Calculated properties

orthorhombic ordered Ga0.5Al0.5N (Pmn21) by r2SCAN → lattice constant a 3.144 Å, lattice constant b 5.445 Å, lattice constant c 5.088 Å, density 4.756 g/cm³, mean distance to the nearest neighbour 1.899 Å
orthorhombic Ga2Al4N3As3 (Pmm2) by r2SCAN → lattice constant a 3.590 Å, lattice constant b 3.614 Å, lattice constant c 14.50 Å, density 4.537 g/cm³, mean distance to the nearest neighbour 2.119 Å